Simulation summary

In the lab, GeTe (R3m) shows an optical gap of 0.8 eV (crystalline, approximate absorption edge, probably Burstein-shifted above the true gap). According to r2SCANh, beta-germanium monotelluride has a calculated band gap E_g of 0.40 eV.